Calculated properties

We ran r2SCAN on Zn3MoO6 (No. 146) ((0001)-plane biaxial strain: +2%, cell clamped out of plane) (remark: without LO-TO splitting) and found that its top optical phonon is 824 cm-1. When Cs2PtF4Cl2 (No. 139) is calculated with optB88-vdW, the volume is 22.4 Å³/atom.